DFT results

AgCa2IO6 [R3], +1.5% uniaxial strain along [1-100] / r2SCAN (remark: doubtful: this method may have relaxed the cell to another structure than the given one) / volume 14 Å³ per atom